DFT results

ZrN (P6_3/mmc, No. 194) (lattice fixed to that of TaN) was studied in r²SCAN, where its elastic constant C13 equals 269.9 GPa, its elastic constant C33 equals 763.3 GPa, its elastic constant C44 equals 135.9 GPa, its polycrystalline Poisson's ratio ν (Hill average) equals 0.323, its longitudinal sound speed in the polycrystalline material equals 8.805 km/s and its transverse sound velocity vt of the polycrystalline aggregate equals 4.500 km/s. Experimentally, unstrained ZrN (Fm-3m) has a Poisson's ratio of 0.25.
K4HF3 (P4/mmm, No. 123) was studied in GGA-PBEsol, where its elastic constant C13 equals 11.69 GPa, its elastic constant C33 equals 58.50 GPa and its elastic constant C44 equals 12.62 GPa.
Within PBE+D3(BJ), Al2TeSe (R3m, No. 160) is found to have an elastic constant C13 of 9.82 GPa, an elastic constant C33 of 33.83 GPa and an elastic constant C44 of 9.72 GPa.
Within PBE+D3(BJ), 1T-TiTe2 is found to have an elastic constant C13 of 23.18 GPa, an elastic constant C33 of 63.24 GPa, an elastic constant C44 of 28.41 GPa, a Drude ħω_p (rms average over x, y and z) of 3.466 eV, an intraband plasma frequency ωp (E ∥ ab) of 3.926 eV and a directionally averaged resistivity–mean free path product of 20.60 10⁻¹⁶ Ω m².